Calculated properties

monoclinic GaAl4As4Sb (Cm), neutral arsenic vacancy (VAs) (site 4 of 4), 30-atom simulation cell by PBE -> mean outward relaxation of the nearest neighbours around the defect -0.415 Å, greatest distance moved by any host atom 1.111 Å